AlMe3 adsorbed on 4H-SiC(000-1), with one H on each top C atom, coverage 1.02 per nm², intact by r²SCAN+rVV10 => closest-contact distance between adsorbate Al and surface H atoms not bonded to each other 2.92 Å